DFT results

crystal	space group	system	expt.	theory	remark	γ_surf [J/m²]
tetragonal La2Cu2In intermetallic	P4/mbm, No. 127	(101) surface plane, 3.5 Å thick film	-	PET-OMat-S (machine-learned potential)	-	0.97
3C-Ag	-	(111) surface plane, 4.8 Å thick film	Ag (Fm-3m): mean surface energy = 1.14 J/m² (crystal-vapor)	SCC-DFTB (tight binding)	-	1.02
orthorhombic BiVN2F2	Cmmm, No. 65	(010) surface plane, 7.5 Å thick film	-	DFT (LDA)	doubtful: it includes the strain energy of another functional's geometry	0.27
β-CsCrCl3	-	(010) surface plane, 7.1 Å thick film	-	DFT-PBEsol	not the ground state	0.15
rhombohedral BaCaF4 (barium calcium fluoride)	R-3m, No. 166	(11-20) surface plane, 10.3 Å thick film	-	PW91	doubtful: it includes the strain energy of another functional's geometry	0.32
monoclinic Fe2Ni intermetallic	C2/m, No. 12	(100) surface plane, 6.1 Å thick film	-	PET-OMat-S (machine-learned potential)	-	2.05
Al4PAsSb2	R3m	(11-20) surface, 6.3 Å film	-	DFT-PBE	-	0.59
monoclinic AlInGa4P4As2	Cm, No. 8	(010) surface plane, 5.9 Å thick film	-	PET-MAD-S 1.6 (machine-learned potential)	-	0.88
hexagonal CaIn2 intermetallic	P63/mmc, No. 194	(11-20) surface plane, 9.7 Å thick film	-	MACE-MPA-0 (machine-learned potential)	-	0.69
neighborite (NaMgF3)	-	(001) surface plane, 10.7 Å thick film	-	PET-OMat-S (machine-learned potential)	-	0.63
α-MoB	-	(110) surface plane, 5.5 Å thick film	-	DFT (LDA)	-	3.32
LiAlO2	P41212	(001) surface, 4.7 Å film	-	SevenNet-0 (machine-learned potential)	-	1.54
tetragonal Ga3N2As	I-4m2, No. 119	(100) surface plane, 3.5 Å thick film	-	PBE+D3(BJ)	doubtful: it includes the strain energy of another functional's geometry	0.69
rhombohedral MgAl4 intermetallic	R-3m, No. 166	(10-11) surface plane, 7.6 Å thick film	-	DFT (LDA)	doubtful: it includes the strain energy of another functional's geometry	1.03
β-Nb2N	P-31m	(10-10) surface, 18.2 Å film	-	revPBE	doubtful: it includes the strain energy of another functional's geometry	2.63
orthorhombic IrPtSi2 (iridium platinum silicide)	Pmc21, No. 26	(010) surface plane, 12.2 Å thick film	-	DFT (LDA)	doubtful: it includes the strain energy of another functional's geometry	2.66
O'3-NaNiO2	-	(100) surface plane, 5.0 Å thick film	-	SevenNet-0 (machine-learned potential)	-	1.21
c-BN	-	(110) surface plane, 3.8 Å thick film	-	RPBE	doubtful: it includes the strain energy of another functional's geometry	3.08
bronze-phase TiO2	-	(110) surface plane, 10.7 Å thick film	TiO2 (rutile, P42/mnm): mean surface energy = 2.2 J/m² (surface enthalpy)	DFT-PBE	doubtful: it includes the strain energy of another functional's geometry	0.59
orthorhombic CuBiTeSe	Pmc21, No. 26	(010) surface plane, 13.1 Å thick film	-	PBE+D3	doubtful: it includes the strain energy of another functional's geometry	0.35
monoclinic Ni3Al4 intermetallic	C2/m, No. 12	(001) surface plane, 4.6 Å thick film	-	EAM (force field)	-	1.42
rhombohedral Ti2CN	R-3m, No. 166	(10-10) surface plane, 4.3 Å thick film	-	DFT-PBEsol	-	3.64
fcc Cu	-	(110) surface plane, 7.6 Å thick film	Cu (Fm-3m): mean surface energy = 1.725 J/m² (crystal-vapour)	DFT-PBE	doubtful: it includes the strain energy of another functional's geometry	1.54
WC-type MoC	-	(11-20) surface plane, 5.8 Å thick film	-	PET-OMat-S (machine-learned potential)	-	3.39
tetragonal AlWMo intermetallic	I4mm, No. 107	(100) surface plane, 8.1 Å thick film	-	DFT (r2SCAN)	-	3.03
monoclinic Ga6P3Sb2As	C2, No. 5	(100) surface plane, 12.3 Å thick film	-	PET-OMat-S+D3(BJ) (machine-learned potential)	-	0.73
tetragonal AgZr2 intermetallic	I4/mmm, No. 139	(001) surface plane, 18.2 Å thick film	-	DFT-PBEsol	-	2.44
β-Ge3N4	P63/m	(0001) surface, 7.8 Å film	-	PBEsol+D3(BJ)	doubtful: it includes the strain energy of another functional's geometry	2.35
wurtzite ZnO	P63mc	(10-10) surface, 11.2 Å film	-	DFT-PBEsol	-	1.00
monoclinic NaLaCd4P4 (sodium lanthanum cadmium phosphide)	P2/m, No. 10	(100) surface plane, 14.0 Å thick film	-	DFT-PBEsol	-	0.54
monoclinic Mo3Ge2Si4	C2/m, No. 12	(001) surface plane, 12.4 Å thick film	-	DFT-PBE	-	1.75
hcp Ni	P63/mmc, No. 194	(10-10) surface plane, 12.9 Å thick film	Ni (fcc, Fm-3m): mean surface energy = 1.8 J/m²	DFT-PBE	-	1.95